Simulation summary

Li$_{8}$O$_{3}$Se (Pm-3m) by DFT (PBEsol) -> electron effective mass 0.56 m_e
F$_{2}$HLi (R-3m) by PET-OMAD-S (machine-learned potential) -> bulk modulus 50 GPa
CoSn (Pm-3m) by DFT (PBEsol) -> magnetic moment 0.31 μB/atom
In$_{3}$La (Pm-3m) by r²SCAN+rVV10 -> density of states within about 0.2 eV of the Fermi level 0.512 states/eV per atom